zinc-blende gallium phosphide, Ru substitutional on Ga (RuGa), overall spin moment 0 μB when the defect charge is +1, 1 μB when it is 0 | HSE06 + one-dimensional multiphonon theory (remark: other routes probably dominate; such values missed their lab check badly, and real capture can be far faster) | direct NMP hole capture cross section, 300 K, charge state 0: 5.8e-21 cm² | direct NMP hole capture cross section, 150 K, charge state 0: 9.3e-23 cm² | direct NMP hole capture cross section, 450 K, charge state 0: 1.2e-19 cm² | hole capture coefficient Cp at 300 K by direct multiphonon capture, initial charge state 0: 8.3e-14 cm³/s | Ea(σp) near 300 K, q = 0 before capture: 0.19 eV
cubic boron arsenide, Hf substitutional on B (HfB), 1×10²⁰ cm⁻³ defects in the +1 charge state, Hf displaced from the lattice site on relaxation, without phonon–carrier scattering | PBEsol (partly with r2SCAN force constants) + T-matrix and Boltzmann transport (remark: the same calculation in r2SCAN missed its lab check on dopants that give free carriers; from a small supercell, whose images affect the defect strongly) | κph at T = 200 K: 106 W/m-K | κph at T = 400 K: 70.2 W/m-K | κph at T = 600 K: 57.7 W/m-K
adsorbate-free Ir(111), surface Ir atom (bonded to H and 9 Ir, and to C of the adsorbate; level with the adsorbate-free surface's top heavy atom; one of 2 alike) beside reacted SiMe3(NHSiMe3) (split into C4H13NSi2 (on Ir) and 2 × CH3 (on Ir)), coverage 0.98 × 10¹⁴ cm⁻² | r2SCAN on r2SCAN+rVV10 geometries (remark: other products may be lower) | Bader effective charge of iridium in the ground state: 0.03 e | net Bader charge of the core-ionized iridium atom, core-hole charge included: -0.13 e
β-Si3N4(0001) with NH2 and NH coverages of 6.0 and 6.0 nm⁻², band of the C-H stretch of CH3 bonded to N (the higher in wavenumber of 2 such; 2 modes per cell) at the reacting site after the step N-H* + SiMe3(NMe2) → N-SiMe2(NMe2)* + CH4, lateral cell size 1.5 nm² | rev-vdW-DF2 (remark: such values missed their lab check in r2SCAN+rVV10; the product may have lower forms) | intensity-weighted mean harmonic frequency: 2905 cm-1
amorphous In-Zn oxide (In:Zn = 1:3), O atom (bonded to 2 In and 2 Zn; 3.44 Å from the defect) at an O vacancy (charge +2; the missing O was bonded to 1 In and 3 Zn; nearest metals Zn at 2.0 Å, Zn at 2.3 Å, In at 2.6 Å, Zn at 2.7 Å and Zn at 3.3 Å) | r2SCAN meta-GGA (remark: such values missed their lab check; a learned potential made the glass) | ¹⁷O QCC (C_Q): -1.94 MHz | quadrupolar asymmetry parameter ηQ: 0.43
(0001) LaF3, reaction La(CH3)* + 2 F* → La vacancy + LaF2(CH3)(g) at a top La atom (originally bonded to 9 F), lateral cell area of 1.33 nm² | HSE06-D3(BJ)//r2SCAN+rVV10 (remark: not checked against measurements) | ΔE_des of the etch product: 5.74 eV
NbCl5 on O-precovered Ru(0001) (quarter monolayer, hcp hollows, 2×2 periodicity), associative (non-dissociative) adsorption at 0.99 nm⁻² | rev-vdW-DF2 | shortest interfacial Nb-O bond, adsorbate Nb to substrate O: 2.04 Å
gaseous Ir(EtCp)(cod), name: (1,5-cyclooctadiene)(ethylcyclopentadienyl)iridium | ωB97M-V//ωB97X-D3(BJ) (remark: not checked against measurements; the ion is at best metastable) | adiabatic EA: -0.79 eV | vertical detachment energy of the anion: 0.38 eV